DFT results

1. GaAl$_{2}$In$_{3}$N$_{6}$ (Cm, #8): r2SCAN (remark: doubtful: it includes the strain energy of another functional's geometry) energy of mixing from InGaN2 and InAlN2 in the Cm structure -5.458 meV/atom